Calculated properties

When an O atom (bonded to 1 Ga and 3 Zn; 3.05 Å from the defect) at an O vacancy holding one H (charge +1; as H on metal; the missing O was bonded to 2 In and 1 Zn; nearest metals Zn at 1.8 Å, In at 2.1 Å, In at 2.1 Å, Ga at 3.3 Å and Zn at 3.5 Å) in a-InGaZnO4 (cooling rate 3 K/ps) is calculated with LAK on r²SCAN geometries (remark: such values missed their lab check; a learned potential made the glass), the ¹⁷O quadrupole coupling constant (C_Q) is -2.23 MHz.